DFT results

- ZnPbTi4N2 (P-6m2): rVV10 atomic volume 14 A^3/atom
- ZrRuFeSn (P4_2/mmc): MS0 (remark: doubtful: it includes the strain energy of another functional's geometry) energy difference ΔE with respect to the F-43m ordered configuration 18.91 meV atom⁻¹
- Mo3Co2Ni (P-6m2): vdW-DF-cx calculated energy band gap 0.0 eV
- NbNi2Al (P4/mmm): PBEsol compression modulus 194 GPa
- Ni5Mn2Sb (I4/mmm): LDA calculated energy band gap 0.0 eV
- PtCu5 (P2/m): MACE-MPA-0 (machine-learned potential) (remark: without LO-TO splitting) top zone-centre optical mode 237 cm-1
- Ba2SrSn3O9 (P4/mmm): PBEsol atomic volume 14 A^3/atom
- TiNb4C4 (I4/m), uniaxially strained by +2% along [110]: vdW-DF-C09 density of electronic states g(E) within roughly 0.2 eV on either side of the Fermi level 0.490 states/eV per atom
- SrWF6 (Fm-3m): PBEsol Poisson's ratio (Voigt–Reuss–Hill average) 0.344
- IrCoNi2Al4 (Pmm2): PET-OMat-S (machine-learned potential) atomic volume 12 A^3/atom
- TiAlB4 (P6/mmm), -3% isotropic strain within the (11-20) plane: r2SCAN out-of-plane strain normal to (11-20) 0.601 %
- ordered Ge0.2Si0.8C (Cm): PET-OMat-S (machine-learned potential) atomic volume 11 A^3/atom
- ZrNbNi2Ge2 (Pmn2_1): vdW-DF3-opt1 density of electronic states g(E) within roughly 0.4 eV on either side of the Fermi level 0.567 states/eV per atom
- KGaGeO4 (I-4), uniaxially strained by -2% along [110]: r2SCAN length of lattice vector c 22.86 Å, mass density 3.560 g cm⁻³, mean NN distance 1.878 Å, minimum distance from Ge to its nearest neighbors 1.719 Å, largest Ge–ligand distance in the first coordination shell 1.804 Å, ⟨ε⊥⟩ 0.743 %
- C18H12N4 (P-1), at 1.5 GPa: rVV10 electron effective mass m* 0.87 m_0
- HgAl4As4Se (R3m), constrained to the HgGa4As4Se lattice: r2SCAN mean NN distance 2.455 Å, average Al-site bond length (4 nearest neighbors) 2.462 Å